Relaxed structures from a DFT study of a free-standing (111) film of 5 cation layers cut from monoclinic (P21/c) HfO2; with 3 HCl taken up on each face per 49 Å² cell

They can include metastable forms, forms that only their symmetry keeps from distorting, and reference structures, such as a clean host or a free molecule. Many lattices were held, and may come from another functional. Learned potentials proposed many of the starting structures, and made any amorphous part.

A film (6 Cl, 6 H, 20 Hf and 40 O atoms), relaxed in r2SCAN+rVV10:
72
Lattice="7.2621 0 0 -3.1046 6.6914 0 0 0 30.7" pbc="T T F"
H 4.4 0.433 7.006
H 4.447 1.982 7.337
Cl 3.717 4.055 7.433
O 4.858 1.104 7.528
Cl -0.045 3.453 7.522
Cl -1.147 6.368 7.907
H -0.387 1.697 8.326
O 1.637 5.425 9.057
O -0.352 1.17 9.163
O 3.433 2.06 9.557
Hf 4.978 0.624 9.737
Hf -0.124 4.594 9.748
Hf 1.659 1.19 9.818
Hf 3.192 4.181 9.846
O 1.266 3.187 10.328
O 5.216 4.22 10.334
O -0.066 6.504 10.678
O 3.11 5.993 10.918
O 5.382 1.633 11.502
O 1.086 1.013 11.756
O 3.232 3.487 11.921
O -0.147 4.351 12.081
Hf 5.217 3.428 12.408
Hf 1.386 2.971 12.593
Hf 6.465 0.243 12.682
Hf -0.487 6.436 12.798
O -2.365 5.505 13.138
O 1.495 6.435 13.294
O -0.477 2.195 13.545
O 2.432 1.525 13.778
O 1.779 3.93 14.328
O 4.644 3.252 14.477
O -0.429 5.655 14.764
O 3.432 6.632 14.925
Hf -2.324 5.19 15.35
Hf 1.555 5.682 15.311
Hf 2.823 2.513 15.535
Hf 6.207 2.028 15.568
O 4.334 1.075 15.959
O 0.93 2.048 16.12
O 3.112 4.454 16.403
O -1.259 3.787 16.537
O -1.953 6.174 17.112
O 0.983 5.521 17.345
O 6.261 1.313 17.605
O 2.866 2.195 17.747
Hf 0.987 1.272 18.091
Hf 4.413 0.772 18.217
Hf -0.872 4.735 18.277
Hf 2.541 4.294 18.471
O 0.669 3.355 18.789
O 4.543 4.155 18.923
O -0.596 6.682 19.118
O 2.439 6.088 19.375
O 4.567 1.658 20.015
O 0.578 1.217 20.224
O -0.762 4.501 20.508
O 2.545 3.568 20.573
Hf 4.592 3.513 20.944
Hf 0.632 3.112 21.136
Hf -1.126 6.518 21.061
Hf 5.904 0.358 21.216
O 4.381 5.632 21.318
O 0.883 6.373 21.679
O 6.094 2.298 21.797
H 0.92 5.904 22.547
Cl 1.854 1.474 22.88
O 4.171 3.669 23.111
Cl 0.328 4.204 23.411
H 3.799 4.526 23.438
H 4.892 3.392 23.694
Cl 2.975 6.529 23.681

A film (6 Cl, 6 H, 20 Hf and 40 O atoms), relaxed in r2SCAN+rVV10:
72
Lattice="7.2621 0 0 -3.1046 6.6914 0 0 0 30.7" pbc="T T F"
Cl 4.793 1.17 6.998
H 2.875 4.308 6.985
H 3.969 3.174 7.241
Cl 0.178 3.498 7.267
O 3.597 4.031 7.567
Cl -1.352 6.226 7.8
H -0.415 1.801 8.134
O 1.673 5.403 8.882
O -0.378 1.331 9.002
O 3.386 2.069 9.36
Hf 4.968 0.652 9.463
Hf -0.127 4.59 9.543
Hf 1.631 1.183 9.618
Hf 3.175 4.188 9.735
O 5.223 4.131 10.106
O 1.267 3.2 10.17
O -0.074 6.485 10.455
O 3.201 6.044 10.664
O 5.326 1.612 11.305
O 1.1 1.019 11.561
O 3.224 3.547 11.756
O -0.163 4.347 11.888
Hf 5.227 3.407 12.206
Hf 1.376 2.966 12.401
Hf 6.459 0.238 12.462
Hf -0.483 6.43 12.589
O -2.361 5.505 12.932
O 1.506 6.388 13.075
O -0.481 2.182 13.331
O 2.458 1.528 13.566
O 1.761 3.915 14.141
O 4.654 3.247 14.277
O -0.425 5.651 14.56
O 3.433 6.627 14.72
Hf -2.317 5.185 15.145
Hf 1.561 5.675 15.11
Hf 2.824 2.514 15.329
Hf 6.203 2.023 15.365
O 4.326 1.068 15.75
O 0.928 2.042 15.903
O 3.122 4.452 16.199
O -1.271 3.772 16.359
O -1.923 6.169 16.901
O 0.984 5.511 17.143
O 6.258 1.266 17.378
O 2.867 2.201 17.538
Hf 0.983 1.255 17.862
Hf 4.397 0.772 17.997
Hf -0.867 4.734 18.1
Hf 2.55 4.281 18.277
O 0.657 3.339 18.593
O 4.546 4.221 18.763
O 2.518 0.002 18.933
O 2.375 6.079 19.189
O 4.606 1.692 19.785
O 0.479 1.133 19.927
O 2.565 3.556 20.311
O -0.749 4.515 20.37
Hf 4.602 3.528 20.807
Hf 0.665 3.025 20.887
Hf -1.161 6.55 20.873
Hf 5.863 0.372 20.954
O 4.341 5.651 21.239
O 6.126 2.256 21.599
O 0.836 6.527 21.63
O 1.709 1.515 22.07
H 0.877 5.836 22.347
H 2.293 1.861 22.765
Cl 3.945 3.39 23.238
Cl 0.61 4.107 23.151
H 3.388 5.299 23.58
Cl 3.091 6.604 23.715

A film (6 Cl, 6 H, 20 Hf and 40 O atoms), relaxed in r2SCAN+rVV10:
72
Lattice="7.2621 0 0 -3.1046 6.6914 0 0 0 30.5" pbc="T T F"
Cl 4.838 0.956 7.008
Cl -0.093 3.576 7.401
Cl 3.91 4.435 7.356
H 1.661 5.384 7.772
H -1.766 5.826 7.781
H -0.309 1.679 8.085
O -1.141 6.165 8.453
O 1.649 5.399 8.747
O -0.227 1.142 8.911
O 3.465 2.081 9.31
Hf 5.044 0.703 9.446
Hf 1.733 1.144 9.617
Hf 3.232 4.135 9.689
Hf -0.193 4.633 9.655
O 1.296 3.214 10.155
O 5.212 4.181 10.236
O 0.118 6.533 10.546
O 3.008 5.943 10.701
O 5.52 1.664 11.228
O 1.125 0.963 11.536
O 3.269 3.394 11.756
O -0.134 4.357 11.918
Hf 5.244 3.391 12.256
Hf 1.395 2.951 12.389
Hf 6.474 0.221 12.455
Hf -0.464 6.429 12.616
O -2.367 5.486 12.94
O 1.507 6.514 13.127
O -0.468 2.176 13.348
O 2.382 1.499 13.622
O 1.826 3.954 14.096
O 4.659 3.236 14.306
O -0.407 5.591 14.556
O 3.455 6.638 14.729
Hf 1.569 5.692 15.122
Hf -2.313 5.192 15.162
Hf 2.822 2.522 15.338
Hf 6.202 2.022 15.378
O 4.317 1.076 15.771
O 0.916 2.123 15.944
O 3.112 4.477 16.194
O -1.317 3.76 16.404
O -1.872 6.215 16.877
O 0.977 5.538 17.152
O 6.264 1.2 17.373
O 2.876 2.227 17.56
Hf 0.973 1.284 17.884
Hf 4.402 0.801 18.045
Hf -0.886 4.763 18.11
Hf 2.527 4.323 18.244
O 0.643 3.357 18.582
O 4.503 4.321 18.744
O 2.488 0.059 18.964
O 2.251 6.049 19.272
O 4.764 1.771 19.798
O 0.391 1.18 19.954
O 2.559 3.532 20.264
O -0.786 4.5 20.345
Hf 0.702 3.081 20.844
Hf 4.539 3.579 20.811
Hf -1.224 6.57 20.883
Hf 5.832 0.32 21.054
O 4.306 5.633 21.19
O 0.736 6.572 21.589
O 6.122 2.315 21.753
O 1.649 1.548 22.047
H 0.818 6.036 22.415
H 2.274 1.888 22.72
H 6.11 2.33 22.728
Cl 3.861 3.278 23.144
Cl 0.603 4.139 23.098
Cl 6.037 0.067 23.492

A film (6 Cl, 6 H, 20 Hf and 40 O atoms), relaxed in r2SCAN+rVV10:
72
Lattice="7.2621 0 0 -3.1046 6.6914 0 0 0 30.5" pbc="T T F"
Cl 4.798 1.179 7.015
H 2.882 4.318 7.001
H 3.975 3.184 7.258
Cl 0.182 3.506 7.284
O 3.603 4.04 7.584
Cl -1.345 6.235 7.816
H -0.41 1.805 8.149
O 1.679 5.411 8.898
O -0.372 1.336 9.017
O 3.392 2.078 9.376
Hf 4.973 0.66 9.479
Hf 1.636 1.193 9.634
Hf -0.122 4.598 9.559
Hf 3.18 4.195 9.752
O 5.227 4.141 10.123
O 1.272 3.209 10.187
O -0.068 6.494 10.472
O 3.203 6.051 10.682
O 5.335 1.622 11.32
O 1.105 1.028 11.578
O 3.229 3.552 11.773
O -0.158 4.356 11.905
Hf 5.232 3.416 12.224
Hf 1.381 2.977 12.421
Hf 6.465 0.248 12.478
Hf -0.478 6.438 12.603
O -2.355 5.513 12.947
O 1.51 6.404 13.092
O -0.476 2.192 13.35
O 2.457 1.533 13.587
O 1.766 3.926 14.157
O 4.66 3.256 14.294
O -0.419 5.654 14.572
O 3.442 6.637 14.733
Hf 1.564 5.692 15.126
Hf -2.31 5.195 15.16
Hf 2.83 2.517 15.346
Hf 6.208 2.029 15.382
O 4.334 1.081 15.769
O 0.933 2.059 15.932
O 3.122 4.466 16.201
O -1.274 3.774 16.382
O -1.903 6.188 16.91
O 0.985 5.54 17.159
O 6.264 1.237 17.391
O 2.881 2.208 17.566
Hf 0.982 1.269 17.89
Hf 4.415 0.792 18.055
Hf -0.875 4.749 18.116
Hf 2.544 4.311 18.25
O 0.664 3.349 18.582
O 4.525 4.26 18.743
O 2.501 0.036 18.97
O 2.297 6.045 19.261
O 4.749 1.736 19.83
O 0.408 1.169 19.963
O 2.572 3.537 20.278
O -0.772 4.475 20.354
Hf 4.556 3.557 20.82
Hf 0.721 3.062 20.853
Hf -1.203 6.551 20.89
Hf 5.847 0.298 21.065
O 4.327 5.615 21.188
O 0.76 6.511 21.59
O 6.142 2.292 21.762
O 1.688 1.531 22.047
H 0.836 5.949 22.403
H 2.312 1.873 22.72
H 6.129 2.308 22.736
Cl 0.623 4.1 23.122
Cl 3.885 3.259 23.156
Cl 6.062 0.042 23.499
